formula  symmetry  case  method  result
cubic diamond (C)  -  pair made of a C interstitial and Al at a substitutional site, charge -2, spin 1/2, about Cs symmetry, nucleus: C with 3 C at 1.40 to 1.43 Å and 1 Al at 1.80 Å, 1.4 Å from the atom with the most spin  HSE06  isotropic ¹³C hyperfine coupling constant -26.5 MHz; ¹³C anisotropic hyperfine parameter b (A∥ = a + 2b) -1.50 MHz; spin density integrated over the atom's Voronoi cell -0.001 electrons; PAW-sphere s spin population of the atom -0.004 electrons; local p-channel spin population (PAW-sphere projection) -0.017 electrons
3C-SiC  F-43m  Ag on Si's site, 3C polytype, charge +1, spin 1, about C3v symmetry, nucleus: C with 4 Si at 1.89 Å, 2.92 Å from the atom with the most spin, mean of 3 alike  PBEsol on HSE06 geometries  isotropic ¹³C hyperfine coupling constant 3.16 MHz; ¹³C anisotropic hyperfine parameter b (A∥ = a + 2b) 1.55 MHz; spin density integrated over the atom's Voronoi cell 0.027 electrons